Computed values

With PBEsol on HSE06 geometries, we obtain for the point defect Ta$_\text{Al}$ in aluminum nitride (charge +1, spin 1/2, about Cs symmetry, nucleus: Al with 4 N at 1.86 to 1.93 Å, 2.99 Å from the atom with the most spin, mean of 2 alike) a quadrupole coupling constant C$_{Q}$(²⁷Al) of 7.21 MHz and a net spin within the atom's Voronoi cell of 0.013 electrons.